Simulation summary

Ti2Pb (Cmcm) by PET-MAD-S 1.6 (machine-learned potential) (remark: doubtful: it relaxed to a cell whose proportions differ from the given one's by over 8%) => Voigt–Reuss–Hill shear modulus 42.48 GPa, aggregate Young's modulus Y (VRH) 110.6 GPa, Voigt-Reuss-Hill Poisson ratio ν_VRH 0.302, longitudinal sound velocity v_l (polycrystalline) 4.135 km s⁻¹, S-wave velocity of the polycrystalline material 2.204 km s⁻¹, elastic Debye temperature θ_D 273.9 K